compound & case & theory & remark & result \\
\hline
a Si dangling bond (backed by two O and one Si) near the interface of SiO2 on Si(111) & 1.4 Å into the amorphous SiO2 from interface 1, total charge 0, reaction: Si• + HF → Si-F + H & LC-ωPBE & one path at one site in one model; the released atom ends up bonded, not free; not checked against measurements & forward barrier 0.34 eV \\
unsaturated bond on a Si atom bonded to three O atoms, close to the interface of SiO$_2$ on Si$_{0.5}$Ge$_{0.5}$(001) strained to match Si & 3.6 Å into the amorphous SiO2 from interface 2, total charge 0, reaction: Si-H + H2O → Si-OH + H2 & r²SCAN+rVV10 & one path at one site in one model; an end point may not be fully relaxed; not checked against measurements & forward barrier 1.50 eV \\
Si3≡Si• dangling bond near the HfSiO$_4$/Si(001) interface & 0.5 Å into the Si from interface 2, the lower (001) face of Si against HfSiO4, total charge 0, reaction: Si• + H2O → Si-OH + H & HISS & one path at one site in one model; the released atom ends up bonded, not free; an end point may not be fully relaxed; more than one step, with one saddle converged; the path dips below its start; not checked against measurements & forward barrier 1.02 eV \\
near-interface Si-O bond (regular, non-defective) in SiO$_2$ on polar-face 4H-SiC, structural model 3 & 0.2 Å into the amorphous SiO2 from interface 1, the Si face, (0001), of 4H-SiC against SiO2, total charge 0, reaction: Si-O + HF → Si-F + H-O & HISS & one path at one site in one model; not checked against measurements & forward barrier 0.81 eV; reverse barrier 1.67 eV; reaction energy (final less initial state) -0.86 eV \\
O dangling bond, one Si back-bond, near the interface of SiO$_2$ on Si$_{0.75}$Ge$_{0.25}$(110) held at the Si lattice parameter & 5.7 Å into the amorphous SiO2 from interface 1, total charge 0, reaction: O-H + H′2 → O-H′ + HH′ & DFT-r2SCAN & one path at one site in one model; the same calculation in HSE06 missed its lab check & forward barrier 2.73 eV; reverse barrier 2.73 eV; reaction energy (final less initial state) 0.00 eV \\
intact In–O bond close to the Al$_2$O$_3$/In$_{0.5}$Ga$_{0.5}$As(001) interface with cation termination & 0.5 Å into the amorphous Al2O3 from interface 1, the upper cation-terminated (001) face of In0.5Ga0.5As against Al2O3, total charge 0, reaction: among the atoms of In-O + H2, a step that breaks As-In, As-In, Ga-O, In-O and H-H and forms In-O, In-O, Ga-H and O-H & RPBE & one path at one site in one model; a more direct path may be much lower; not checked against measurements & forward barrier 0.50 eV \\